gaseous CuI2⁺, triplet, cation of: copper diiodide | ωB97X-D3(BJ) (remark: a ground state's spin is unsure) | distance from central Cu to ligand I: 2.439 Å | iodine–copper–iodine angle: 180 degrees
gas-phase ligand-exchange reaction CuI + Al(CH3)3 → Cu(CH3) + Al(CH3)2I | ωB97X-D3(BJ) | R_Cu–I (reacting bond in reactant 1): 2.37 Å | Mayer bond order in reactant 1 of the Cu–I bond involved in the reaction: 1.04 | Cu Hirshfeld charge (first reactant): 0.36 e | Al–C interatomic distance for the bond undergoing reaction in the second reactant: 1.96 Å | Mayer bond order of the reacting Al-C bond in the second reactant: 1.05 | aluminum partial charge in reactant 2 (Hirshfeld scheme): 0.59 e
the gas-phase insertion CuI + SiH2 → Cu(SiH2I) | ωB97X-D3(BJ) | R_Cu–I (reacting bond in reactant 1): 2.37 Å | Mayer bond order in reactant 1 of the Cu–I bond involved in the reaction: 1.04 | Cu Hirshfeld charge (first reactant): 0.36 e